Q: What does HSE06 on r²SCAN geometries give for an O atom (bonded to 2 In and 2 Zn; 3.87 Å from the defect) at an O vacancy holding one H (charge -1; as H on metal; the missing O was bonded to 1 In and 3 Zn; nearest metals Zn at 2.0 Å, Zn at 2.1 Å, Zn at 2.4 Å, In at 2.5 Å and Zn at 3.1 Å) in amorphous In-Zn mixed oxide with a molar In-to-Zn ratio of 1:3 (remark: such values missed their lab check; a learned potential made the glass; it may ionize in a larger cell; metals trap two of the electrons, and in HSE06 such forms are almost never as stable as charge +1; includes a lasting rearrangement of the glass)?
A: The ¹⁷O C_Q is 3.69 MHz.

Q: What does HSE06 on r²SCAN geometries give for an O atom (bonded to 2 In and 2 Zn; 3.59 Å from the defect) at interstitial H (charge +1; as a hydroxyl; nearest metals Zn at 2.3 Å, Zn at 2.6 Å, In at 2.6 Å, In at 2.6 Å and Ga at 2.8 Å) in amorphous In-Ga-Zn oxide (In:Ga:Zn = 5:1:3) (remark: such values missed their lab check; a learned potential made the glass)?
A: The ¹⁷O C_Q is -2.32 MHz.

Q: What does r2SCAN meta-GGA give for an O atom (bonded to 4 In at 2.11 to 2.34 Å) in amorphous In-Zn mixed oxide with a molar In-to-Zn ratio of 5:1 (defect-free, quenched sample 1) (remark: such values missed their lab check; a learned potential made the glass)?
A: The ¹⁷O C_Q is 2.70 MHz and the quadrupolar asymmetry is 0.76.

Task: estimate the LAK on r²SCAN geometries result for an O atom (bonded to 2 In, 1 Ga and 1 Zn; 3.99 Å from the defect) at interstitial H (charge +1; as a hydroxyl; nearest metals Zn at 2.5 Å, Zn at 2.6 Å, Zn at 2.6 Å, Zn at 2.9 Å and Zn at 3.0 Å) in amorphous In-Ga-Zn-O (In:Ga:Zn = 1:1:2) (remark: such values missed their lab check; a learned potential made the glass; includes a lasting rearrangement of the glass).
Answer: ¹⁷O C_Q 2.19 MHz

Q: What does LAK on r²SCAN geometries give for an O atom (bonded to 1 In and 2 Ga; 2.45 Å from the defect) at interstitial H (charge -1; as H on metal; nearest metals Ga at 1.6 Å, Zn at 1.7 Å, Ga at 2.5 Å, Ga at 3.0 Å and In at 3.0 Å) in amorphous In-Ga-Zn-O (In:Ga:Zn = 2:3:1) (remark: such values missed their lab check; a learned potential made the glass; usually not the lowest form at this charge; includes a lasting rearrangement of the glass)?
A: The ¹⁷O C_Q is 5.33 MHz.

Task: estimate the r2SCAN meta-GGA result for an O atom (bonded to 1 In, 1 Ga and 1 Zn; 2.75 Å from the defect) at interstitial H (charge -1; as H on metal; nearest metals Zn at 1.7 Å, In at 1.8 Å, In at 2.8 Å, Ga at 3.3 Å and Zn at 3.5 Å) in InGaZnO4 (amorphous, quench rate = 3 K/ps) (remark: such values missed their lab check; a learned potential made the glass; usually not the lowest form at this charge).
Answer: ¹⁷O C_Q 5.33 MHz and quadrupolar asymmetry 0.38

Task: estimate the LAK on r²SCAN geometries result for an O atom (bonded to 1 In and 3 Zn; 3.17 Å from the defect) at an O vacancy holding one H (charge +1; as H on metal; the missing O was bonded to 1 In, 1 Ga and 1 Zn; nearest metals In at 1.8 Å, Zn at 2.5 Å, Ga at 2.6 Å, In at 3.2 Å and Zn at 3.4 Å) in amorphous In-Ga-Zn oxide (In:Ga:Zn = 1:1:4) (remark: such values missed their lab check; a learned potential made the glass).
Answer: ¹⁷O C_Q 0.48 MHz

Task: estimate the r2SCAN meta-GGA result for an O atom (bonded to 2 In and 2 Zn; 3.93 Å from the defect) at interstitial H (charge +1; as a hydroxyl; nearest metals Zn at 2.5 Å, In at 2.5 Å, In at 2.7 Å, In at 2.7 Å and In at 2.8 Å) in amorphous In-Zn mixed oxide with a molar In-to-Zn ratio of 1:2 (remark: such values missed their lab check; a learned potential made the glass).
Answer: ¹⁷O C_Q -1.97 MHz and quadrupolar asymmetry 0.75

Q: What does r2SCAN meta-GGA give for an O atom (bonded to 1 In and 3 Zn; 3.02 Å from the defect) at interstitial H (charge -1; as a hydroxyl; nearest metals Zn at 2.5 Å, In at 2.6 Å, In at 2.7 Å, Zn at 2.8 Å and In at 2.8 Å) in amorphous In-Zn oxide (In:Zn = 1:1) (remark: such values missed their lab check; a learned potential made the glass; it may ionize in a larger cell; metals trap two of the electrons, and in HSE06 such forms are almost never as stable as charge +1; includes a lasting rearrangement of the glass; the sign means little, as η is near 1)?
A: The ¹⁷O C_Q is 1.85 MHz and the quadrupolar asymmetry is 0.92.

Q: What does r2SCAN meta-GGA give for an O atom (bonded to 1 In, 1 Ga and 1 Zn; 3.53 Å from the defect) at an O vacancy holding two H (charge +2; as one H on metal and a hydroxyl; the missing O was bonded to 1 In, 2 Ga and 1 Zn; nearest metals Zn at 1.8 Å, In at 2.0 Å, Ga at 2.4 Å, Ga at 2.8 Å and Ga at 3.2 Å) in amorphous In-Ga-Zn oxide (In:Ga:Zn = 1:2:1) (remark: such values missed their lab check; a learned potential made the glass; includes a lasting rearrangement of the glass)?
A: The ¹⁷O C_Q is 5.81 MHz and the quadrupolar asymmetry is 0.62.

Task: estimate the r2SCAN meta-GGA result for an O atom (bonded to 2 In, 1 Ga and 1 Zn; 3.93 Å from the defect) at interstitial H (charge +1; as a hydroxyl; nearest metals Ga at 2.5 Å, Ga at 2.5 Å, In at 2.6 Å, Ga at 2.7 Å and In at 3.1 Å) in amorphous In-Ga-Zn-O (In:Ga:Zn = 2:2:1) (remark: such values missed their lab check; a learned potential made the glass; the sign means little, as η is near 1).
Answer: ¹⁷O C_Q 3.17 MHz and quadrupolar asymmetry 0.92

Q: What does r²SCAN with semicore states give for an O atom (bonded to 2 In and 1 Ga at 1.83 to 2.16 Å) (the lower in coupling of 2 such) in amorphous In-Ga oxide (In:Ga = 3:1) (defect-free, quenched sample 4) (remark: such values missed their lab check; a learned potential made the glass)?
A: The ¹⁷O C_Q is 4.00 MHz.